HSE06 + spin-orbit coupling gives conduction-band electrons in Sr2InTaO6 (strontium indium tantalum oxide) in #225 a Seebeck coefficient at 900 K (doping 1e+18 per cm³) of -856 μV/K, a Seebeck coefficient at 900 K (doping 1e+19 per cm³) of -658 μV/K, a Seebeck coefficient at 900 K (doping 1e+20 per cm³) of -460 μV/K and a Seebeck coefficient at 900 K (doping 1e+21 per cm³) of -265 μV/K.

r²SCAN + spin-orbit coupling gives conduction-band electrons in BaSr3Bi4O12 (barium strontium bismuth oxide) in #1 (remark: The undoped crystal's own electrons and holes change the coefficient by 10 μV/K or more up to 10¹⁸ per cm³ at 600 K and up to 10¹⁹ at 900 K, and the second set's often at heavier doping and lower temperature too. Those values hang on the gap, and on giving electrons and holes the same relaxation time. r2SCAN usually makes a gap too narrow. HSE06 gives these bands a gap of 0.96 eV) a Seebeck coefficient at 900 K (doping 1e+18 per cm³) of -174 μV/K, a Seebeck coefficient at 900 K (doping 1e+19 per cm³) of -302 μV/K, a Seebeck coefficient at 900 K (doping 1e+20 per cm³) of -209 μV/K and a Seebeck coefficient at 900 K (doping 1e+21 per cm³) of -92 μV/K.